At the DFT-r2SCAN level, tetragonal Ba-Ni-Zn compound Ba2NiZn4 (I4/mmm, No. 139) (remark: metallic, and in good metals electrons carry most of the heat) shows a bulk over shear modulus of 2.67, a longitudinal sound speed of 3.22 km/s, a transverse sound speed of 1.61 km/s, a mean sound speed of 1.81 km/s, a Debye temperature of 179 K and a minimum lattice thermal conductivity of 0.40 W/(m K).

According to r2SCAN+U, monoclinic strontium chromium fluoride SrCrF5 (P21/c, No. 14) has a nearest neighbours (Cr–F) of 1.86 Å and a nearest neighbours (Sr–F) of 2.37 Å.

According to DFT-r2SCAN, trigonal CsPtAtO6 (P312, No. 149) has a field gradient Vzz (O) of -14.8 ×10²¹ V/m², a field gradient's asymmetry (O) of 0.61, a quadrupole coupling size (O) of 9.17 MHz and a highest NQR line (O) of 2.59 MHz.

According to DFT-r2SCAN, monoclinic Ca-La-Ir compound CaLa3Ir (P21, No. 4) has a formation energy of -0.39 eV per atom.

At the DFT-r2SCAN level, PrRu4P12 (Im-3) shows an elastic constant (C11) of 319 GPa, an elastic constant (C12) of 102 GPa and an elastic constant (C44) of 113 GPa.

According to DFT-r2SCAN, Hf4AuPN2 (P-6m2) has a wavelength (dip in reflectance) of 390 nm and a reflectance (dip in reflectance) of 38 %.

At the r2SCAN+rVV10 level, triclinic C11H16Cl2N2O2Zn (P-1, No. 2) shows a calculated band gap of 2.74 eV.

At the DFT-r2SCAN level, orthorhombic lanthanum nickel protactinium sulfide La2NiPaS5 (Cmc21, No. 36) shows a net magnetic moment of 0.00 μB per atom.

At the DFT-r2SCAN level, monoclinic La-Ru-Zn compound La6Ru2Zn (C2/m, No. 12) shows a plasma frequency of 2.87 eV, a rms Fermi velocity of 3.24 ×10⁵ m/s, a resistivity times mean free path of 20.3 ×10⁻¹⁶ Ω m², a lowest plasma frequency of 2.70 eV, a highest plasma frequency of 2.99 eV and a resistivity times mean free path along best axis of 18.5 ×10⁻¹⁶ Ω m².

According to DFT-r2SCAN, tetragonal calcium palladium gallium silicide Ca2Pd4Ga3Si (P-4m2, No. 115) has an electrons per atom (filled shells, Si 3p) of 3.0 and a band centre from the Fermi level (filled shells, Si 3p) of -3.26 eV.

According to DFT-r2SCAN, Cr2SbS2 (P21/m) has a mean Bader charge (Cr) of 1.15 e, a mean Bader charge (Sb) of -0.44 e and a mean Bader charge (S) of -0.93 e.

At the DFT-r2SCAN level, orthorhombic LiPb2SbS4 (Imma, No. 74) shows a formation energy of -0.67 eV per atom.

According to DFT-r2SCAN, rhombohedral Ba9Y2Si6O24 (R-3, No. 148) has a nearest neighbours (Si–O) of 1.60 Å, a nearest neighbours (Y–O) of 2.21 Å and a nearest neighbours (Ba–O) of 2.52 Å.

According to DFT-r2SCAN, Mg3CrN3 (Cmcm) has a mean Bader charge (Mg) of 1.69 e, a mean Bader charge (Cr) of 0.83 e and a mean Bader charge (N) of -1.97 e.

At the r2SCAN + spin-orbit coupling level, orthorhombic potassium sodium silver bromide KNa2AgBr4 (Cmcm, No. 63) shows a valence spin splitting of 0.00 meV, a valence spin splitting coefficient α of 0.00 eV Å, a conduction spin splitting of 0.00 meV and a conduction spin splitting coefficient α of 0.00 eV Å.

According to r2SCAN+rVV10, monoclinic C12H14N2O4S (Pc, No. 7) has a mean Bader charge (C) of 0.43 e, a mean Bader charge (H) of 0.17 e, a mean Bader charge (O) of -1.22 e, a mean Bader charge (N) of -1.31 e and a mean Bader charge (S) of -0.08 e.

At the DFT-HSE06 level, tetragonal cadmium beryllium bromide CdBeBr4 (P-42c, No. 112) shows a calculated least direct gap of 4.36 eV and a calculated band gap with spin-orbit coupling of 4.29 eV.

According to r2SCAN+rVV10, Ba5P2 (C2/c) has a magnetisation of 0.082 T and a spin polarisation at Fermi level of 77 %.

According to r2SCAN+rVV10, trigonal lithium uranium chloride Li2UCl6 (P-31c, No. 163) has a mean Bader charge (Li) of 0.91 e, a mean Bader charge (U) of 2.39 e and a mean Bader charge (Cl) of -0.70 e.

At the DFT-r2SCAN level, orthorhombic Sc-Zr-Co-Al compound ScZrCo2Al (Imm2, No. 44) shows a field gradient Vzz (Sc) of -1.41 ×10²¹ V/m², a field gradient's asymmetry (Sc) of 0.67, a quadrupole coupling size (Sc) of 7.51 MHz, a highest NQR line (Sc) of 1.53 MHz, a field gradient Vzz (Zr) of 4.50 ×10²¹ V/m² and a field gradient's asymmetry (Zr) of 0.41.

At the DFT-r2SCAN level, tetragonal SrPdGeN (P4/nmm, No. 129) shows a resistivity times mean free path along worst axis of 39.0 ×10⁻¹⁶ Ω m².

At the DFT-r2SCAN level, Nb4W3Mo2 (P-3m1) shows an elastic constant (C11) of 363 GPa, an elastic constant (C12) of 177 GPa, an elastic constant (C13) of 191 GPa, an elastic constant (C33) of 342 GPa, an elastic constant (C44) of 114 GPa and an elastic constant (C14) of 26.8 GPa.

According to DFT-r2SCAN, orthorhombic Ti-Co-Ni-Rh compound TiCoNiRh (Pmmm, No. 47) has an elastic constant (C11) of 264 GPa, an elastic constant (C12) of 166 GPa, an elastic constant (C13) of 155 GPa, an elastic constant (C22) of 320 GPa, an elastic constant (C23) of 167 GPa and an elastic constant (C33) of 290 GPa.

According to DFT-r2SCAN, trigonal Sc-Mg-Zn compound Sc2MgZn3 (P-3m1, No. 164) has an elastic constant (C11) of 154 GPa, an elastic constant (C12) of 43.2 GPa, an elastic constant (C13) of 29.6 GPa, an elastic constant (C33) of 167 GPa, an elastic constant (C44) of 40.9 GPa and an elastic constant (C14) of 21.2 GPa.